We ran r²SCAN on K2Ta3Se9 in Amm2 and found that its crystal density is 5.34 g/cm³, its ΔE vs. competing phases is 15 meV atom⁻¹, its energy of cohesion is 4.40 eV atom⁻¹ and its total density of states (TDOS) at EF is 0.19 per eV per atom. When intermetallic Li₄Yb₃SnBi₂ in I4mm, #107 is calculated with r2SCAN+rVV10, the crystal density is 7.57 g/cm³, the ΔE vs. competing phases is 62 meV atom⁻¹, the energy of cohesion is 2.87 eV atom⁻¹ and the total density of states (TDOS) at EF is 0.29 per eV per atom. When sodium cobalt fluoride (NaCoF₃) in P2₁/c, #14 is calculated with r2SCAN+U, the crystal density is 3.94 g/cm³ and the ΔE vs. competing phases is -8 meV atom⁻¹. We ran r²SCAN on intermetallic Au₃In₂Sn₄ in Imm2, #44 and found that its crystal density is 9.68 g/cm³, its energy of cohesion is 3.26 eV atom⁻¹ and its total density of states (TDOS) at EF is 0.336 per eV per atom. When Na4LiSbO5 in C2/m is calculated with r²SCAN, the crystal density is 3.74 g/cm³, the ΔE vs. competing phases is 22 meV atom⁻¹ and the energy of cohesion is 3.82 eV atom⁻¹. When monoclinic CuF₂ is calculated with r²SCAN, the crystal density is 4.90 g/cm³, the ΔE vs. competing phases is -197 meV atom⁻¹ and the energy of cohesion is 3.72 eV atom⁻¹. In the lab, it shows a density of 4.85 g/cm³ and a cohesive energy of 3.55 eV per atom (heats of formation). We ran optB86b-vdW on Li2PtI6 in R-3 and found that its crystal density is 5.70 g/cm³ and its ΔE vs. competing phases is -31 meV atom⁻¹. We ran r2SCAN+U on iron tantalum vanadium oxide (FeTaV₂O₈) in Cmmm, #65 and found that its crystal density is 6.16 g/cm³ and its ΔE vs. competing phases is 21 meV atom⁻¹. When RbK2Au3Sb2 in R-3m is calculated with r2SCAN+rVV10, the crystal density is 6.88 g/cm³ and the energy of cohesion is 2.98 eV atom⁻¹. We ran r²SCAN on BaLaO₄Sb in I4mm, #107 and found that its crystal density is 5.97 g/cm³, its ΔE vs. competing phases is 197 meV atom⁻¹ and its energy of cohesion is 5.45 eV atom⁻¹. When BaGeLi₂S₄ in I4̄2m, #121 is calculated with r2SCAN+rVV10, the crystal density is 3.28 g/cm³, the ΔE vs. competing phases is -24 meV atom⁻¹ and the energy of cohesion is 4.19 eV atom⁻¹. Experimentally, it has a density of 3.303 g/cm³ (tetragonal, X-ray density). We ran r2SCAN+U on manganese fluoride (MnF₂) in Pbcn, #60 and found that its crystal density is 3.98 g/cm³ and its ΔE vs. competing phases is -210 meV atom⁻¹. When it is measured, the density is 3.99 g/cm³ (orthorhombic high-pressure phase (II), X-ray density, X-ray diffraction). When magnesium rhodium selenide (MgRh₂Se₄) in Fd3̄m, #227 is calculated with r²SCAN, the crystal density is 6.05 g/cm³, the ΔE vs. competing phases is 32 meV atom⁻¹ and the energy of cohesion is 4.00 eV atom⁻¹. We ran PBE on intermetallic TaNi₂ in Fddd, #70 and found that its crystal density is 12.43 g/cm³, its ΔE vs. competing phases is 77 meV atom⁻¹, its energy of cohesion is 6.15 eV atom⁻¹ and its total density of states (TDOS) at EF is 0.73 per eV per atom. We ran LDA on TiZn in P4/mmm and found that its crystal density is 6.58 g/cm³ and its total density of states (TDOS) at EF is 1.07 per eV per atom. We ran r²SCAN on cerium osmium boride (CeOs₃B₂) in P6/mmm, #191 and found that its crystal density is 15.11 g/cm³, its ΔE vs. competing phases is 42 meV atom⁻¹, its energy of cohesion is 7.19 eV atom⁻¹ and its total density of states (TDOS) at EF is 0.68 per eV per atom.